Computed values

With optB88-vdW//rev-vdW-DF2, we obtain for Si3H8(ads) → SiH3SiHSiH3(ads) + H(ads) on Si-terminated C54-phase TiSi2(111) (remark: the same calculation in rev-vdW-DF2 missed its lab check; it probably has a faster way to split) a forward barrier E_a,fwd, referenced to the adsorbed reactant of 0.00 eV and a transition-state energy referenced to the vapor-phase reactant of -0.71 eV.
Calculations on the elementary step CHCHCCCHCHC* + * → CCHCHC* + CHCHC* on Ir(211) with optB88-vdW//rev-vdW-DF2 (remark: the same calculation in rev-vdW-DF2 missed its lab check) yield a forward barrier E_a,fwd, referenced to the adsorbed reactant of 1.34 eV.
Calculations on the reaction CHCHO* → HCO* + CH* on Ru(10-11) with rev-vdW-DF2 (remark: this method missed its lab check) yield a forward barrier E_a,fwd, referenced to the adsorbed reactant of 0.65 eV.
Calculations on the reaction Mo(N(CH3)2)3* → Mo(N(CH3)2)2* + N(CH3)2* on Mo(110) with r²SCAN+rVV10//rev-vdW-DF2 (remark: the same calculation in rev-vdW-DF2 missed its lab check) yield a forward barrier E_a,fwd, referenced to the adsorbed reactant of 0.54 eV.
Calculations on the elementary step CH3N(C)CHCN(C)CH3* + * → CH3N(C)CHC* + CH3NC* on Co(0001) with rev-vdW-DF2 (remark: this method missed its lab check) yield a forward barrier E_a,fwd, referenced to the adsorbed reactant of 0.65 eV.
With r²SCAN+rVV10//rev-vdW-DF2, we obtain for the decomposition of surface-bound CH3C(CH2)CH3 to surface-bound CH3CCH3 and CH2 on silicon-terminated tetragonal WSi2(112) (remark: the same calculation in rev-vdW-DF2 missed its lab check) a forward barrier E_a,fwd, referenced to the adsorbed reactant of 1.69 eV and a transition-state energy referenced to the vapor-phase reactant of 0.26 eV.
Calculations on the reaction HN(CH3)2* → N(CH3)2* + H* on N-terminated ε-TaN(10-11) with r²SCAN+rVV10//rev-vdW-DF2 (remark: the same calculation in rev-vdW-DF2 missed its lab check) yield a forward barrier E_a,fwd, referenced to the adsorbed reactant of 0.87 eV and a transition-state energy referenced to the vapor-phase reactant of -1.22 eV.
With rev-vdW-DF2, we obtain for splitting of chemisorbed MoOI4 into adsorbed MoI4 and an oxygen adatom on Si-terminated Mo3Si(110) (remark: this method missed its lab check) a forward barrier E_a,fwd, referenced to the adsorbed reactant of 0.41 eV and a transition-state energy referenced to the vapor-phase reactant of -3.88 eV.
Calculations on the bond scission of adsorbed SiHF2 that gives SiF2* and H* on rhodium (211) with RPBE//rev-vdW-DF2 (remark: the saddle is mainly another motion than the bond's breaking) yield a forward barrier E_a,fwd, referenced to the adsorbed reactant of 0.01 eV.
With RPBE//rev-vdW-DF2, we obtain for the reaction CH3CCHC(CH3)O* → CH3CCHCCH3* + O* on Co/Si-terminated CoSi(100) a forward barrier E_a,fwd, referenced to the adsorbed reactant of 0.47 eV.
Calculations on the reaction CO2* → CO* + O* on Ni-terminated δ-Ni2Si(100) (axes b < a < c) with rev-vdW-DF2 (remark: this method missed its lab check) yield a forward barrier E_a,fwd, referenced to the adsorbed reactant of 0.53 eV and a transition-state energy referenced to the vapor-phase reactant of 0.11 eV.
Calculations on splitting of chemisorbed CH2NH into adsorbed CH2N and a hydrogen adatom on Si-terminated TaSi2(10-12) with optB88-vdW//rev-vdW-DF2 (remark: the same calculation in rev-vdW-DF2 missed its lab check; the surface itself rearranges) yield a forward barrier E_a,fwd, referenced to the adsorbed reactant of 0.94 eV and a transition-state energy referenced to the vapor-phase reactant of -1.13 eV.
With rev-vdW-DF2, we obtain for the reaction Rh(CH2CHCH2)(CH2CCH2)* → Rh(CH2CHCH2)* + CH2CCH2* on Si-terminated MnP-type RhSi(011) (axes b < a < c) (remark: this method missed its lab check) a forward barrier E_a,fwd, referenced to the adsorbed reactant of 0.93 eV.
With optB88-vdW//rev-vdW-DF2, we obtain for the surface reaction cyclo[C(CH2CH3)(SiCl)CHCHCHCH](ads) → EtCp(ads) + SiCl(ads) on NiSi(111) with mixed Ni/Si termination (remark: the same calculation in rev-vdW-DF2 missed its lab check; the surface itself rearranges) a forward barrier E_a,fwd, referenced to the adsorbed reactant of 0.65 eV.
With optB88-vdW//rev-vdW-DF2, we obtain for the reaction CH2CHCHC* → CHCHCHC* + H* on Si-terminated hexagonal MoSi2(10-11) (remark: the same calculation in rev-vdW-DF2 missed its lab check; the barrier may be too low, as DFT didn't follow the whole path) a forward barrier E_a,fwd, referenced to the adsorbed reactant of 0.90 eV.
Calculations on the reaction Al(EtCp)I* → AlI* + (EtCp)* on Al/Co-terminated CoAl(110) with optB88-vdW//rev-vdW-DF2 (remark: the same calculation in rev-vdW-DF2 missed its lab check) yield a forward barrier E_a,fwd, referenced to the adsorbed reactant of 0.49 eV.